First-principles data

## α-cristobalite SiO2(101) with 4.9 single silanols per nm², band of the O-H stretch of weakly hydrogen-bonded OH bonded to Hf and Si (mixed with the O-H stretch of weakly hydrogen-bonded OH bonded to Si; one mode per cell) at the reacting site after the step O-HfBr3* + H → O-HfBr2* + HBr (earlier: HfBr4 binds at O-H and loses Br as HBr), 1.6 nm² cell
rev-vdW-DF2 results
remark: the product may have lower forms
mean length of the stretching bonds: 0.988 Å